First-principles data

* TaZr2TiN4 in Pmm2: GAM volume 11 Å³/atom
* rhombohedral NaRb2TlF6 in R-3, under biaxial strain of -2.25% in the (0001) plane: HSE06+BSE binding energy of the lowest direct exciton 1.992 eV, energy of the lowest bright exciton 4.052 eV, refractive index at 589 nm with excitons 1.605
* La6Zn3Cd in Amm2: r2SCAN+SOC volume 30 Å³/atom
* tetragonal Ru2CoAl3 in P4/mmm: HSE bulk modulus 214 GPa
* cubic Ta2CrFe in Fm-3m, under biaxial strain of +1% in the (001) plane: r²SCAN volume 14 Å³/atom
* tetragonal Cs2Rb2OIBr in I4mm: GGA-PBEsol volume 40 Å³/atom
* hexagonal CrSi2, uniaxial [11-20] strain of +4.5%: DFT-LDA lowest optical phonon at the zone centre (negative if imaginary) 200.9 cm⁻¹
* rhombohedral Zn2Ga2O5 in R3m, (10-10) biaxial strain, ε∥ = +3%, ε⊥ = 0: GGA-PBEsol (remark: without LO-TO splitting) highest zone-center phonon 621 cm-1
* monoclinic CaAg2SiSTe3 in Cm: HSE calculated band gap 2.0 eV
* K6F4BrCl in C2/m: DFT-LDA (remark: doubtful: it includes the strain energy of another functional's geometry) energy of mixing from K3F2Br and K3F2Cl in the Immm structure 2.197 meV/atom
* rhombohedral In7NP6 in R3m: GGA-PBEsol calculated band gap 0.0 eV
* MgBeGe2P4 in I-4, -1% biaxial strain in the (110) plane: PET-OMAD-S (machine-learned potential) (remark: without LO-TO splitting) highest zone-center phonon 547 cm-1